DFT results

We ran r2SCAN+rVV10//rev-vdW-DF2 on the reaction Si2H6* → 2 SiH3* on Si-terminated NiSi2(111) precovered with 5.2 CH2CHCH2 per nm² (1.15 nm² cell) (remark: the same calculation in rev-vdW-DF2 missed its lab check on clean surfaces' barriers; the surface itself rearranges; the layer rearranges into a lower form than its reference; the layer has a lower arrangement that the search missed; counts from the reactant's rearranged layer; the search may have missed a lower arrangement of the layer; no saddle, and the path may rise further) and found that its energy of the proposed path's top above the adsorbed reactant is 2.95 eV.

We ran rev-vdW-DF2 on the elementary step BH3* → BH2* + H* on the Ir(111) surface precovered by 2.5 Me-amd nm⁻² (1.61 nm² cell, Me-amd: N,N'-dimethylacetamidinate) (remark: this method missed its lab check on clean surfaces' barriers; no saddle was found on the path; further bonds break past the saddle; the top lies below the separated reactants or products) and found that its energy of the proposed path's top above the adsorbed reactant is -0.01 eV and its energy of the proposed path's top above the separately adsorbed products is -0.04 eV.

We ran rev-vdW-DF2 on Mo((CH3)3CN)2Cl2* -> Mo((CH3)3CN)2Cl* + Cl* on Mo(110) with 24.0×10¹⁴ B cm⁻² preadsorbed (1.75 nm² of surface per periodic cell) (remark: this method missed its lab check on clean surfaces' barriers; an adsorbed state may be short-lived; the barrier may be far too high, as the path may not begin at the reactant's lowest pose; the search may have missed a lower arrangement of the layer; no saddle was found on the path) and found that its energy of the proposed path's top above the adsorbed reactant is 1.03 eV.

When the reaction Al(CH3)2Cl* → Al(CH3)Cl* + CH3* on Al/Ir-terminated IrAl(110) precovered with 2.9 CH2CHCH2 per nm² (1.02 nm² cell) is calculated with optB88-vdW//rev-vdW-DF2 (remark: the same calculation in rev-vdW-DF2 missed its lab check on clean surfaces' barriers; no saddle, and the path may rise further), the energy of the proposed path's top above the adsorbed reactant is 0.34 eV and the energy of the proposed path's top relative to the gas-phase reactant is -1.39 eV.